RbNaIn₂Te₄ (P4/mcc)
functional: r²SCAN
magnetic moment per atom: 0.00 μ_B/atom

SmHoIn₂O₆ (Amm2), gap: HSE06, wavelength: 589, thickness: 500
functional: GGA-PBE
remark: 4f levels left out
computed Kane energy at the minimum direct band gap: 1.64 eV

Sr₄Co₃O₉ (Cm)
functional: r2SCAN+U
ΔEf: -2.17 eV atom⁻¹

K₂GeTeO₆ (R3)
functional: r2SCANh
mean atomic volume: 14.1 A^3/atom

Be₂(BO₃)Br (R3)
functional: r2SCAN+rVV10
volumetric mass density: 2.65 g/cm3
atomisation energy per atom: 5.92 eV atom⁻¹

NaVN₂ (C2/c)
functional: r2SCAN+rVV10
mean atomic volume: 18.3 A^3/atom

NdRu₃Si₂ (P6/mmm)
functional: r²SCAN
ΔEf: -0.67 eV atom⁻¹

NeSi₃O₆ (R-3m), temperature: 1200
functional: PET-MAD corrected by r2SCAN, by classical dynamics at 300 K
linear expansion coefficient α at 300 K from MD with a DFT-corrected force field: 8.7 10⁻⁶/K

LiMoSe₂ (P-1)
functional: HSE
computed band gap: 1.30 eV

KSrCl₃ (R3c)
functional: r2SCAN+rVV10
magnetic moment per atom: 0.00 μ_B/atom

HeCdV2O6 (C2/m)
functional: r2SCAN+rVV10
ΔEf: -2.08 eV atom⁻¹

V(HF₂)F₂ (C2/m)
functional: r²SCAN
maximum magnetic moment on an individual atom: 1.52 Bohr magnetons
net magnetization: 0.00 T
energy by which FM order is favored over the best competing order: -78.8 meV per magnetic atom

RbVMoF6 (Pmmm)
functional: r2SCAN+U+rVV10
mean atomic volume: 15.8 A^3/atom

LiPbH3 (Pm-3m)
functional: HSE
computed lowest direct bandgap: 2.63 eV

manganese oxyhydroxide (Fdd2)
functional: r2SCAN+U
maximum magnetic moment on an individual atom: 3.32 Bohr magnetons
net magnetization: 0.00 T
energy by which FM order is favored over the best competing order: -40.4 meV per magnetic atom

cubic SrHfO3 (Pm-3m)
functional: HSE
magnetic moment per atom: 0.00 μ_B/atom